Computed values

cassiterite (SnO2), V_Sn center, charge -1, spin 1/2, about C1 symmetry, nucleus: Sn with 6 O at 2.04 to 2.09 Å, 4.13 Å from the atom with the most spin by r2SCAN on HSE06 geometries (remark: the state is in doubt; the isotropic part lacks core polarization) → isotropic ¹¹⁹Sn hyperfine coupling a 24.3 MHz, axial ¹¹⁹Sn hyperfine coupling b (A∥ = a + 2b) -1.71 MHz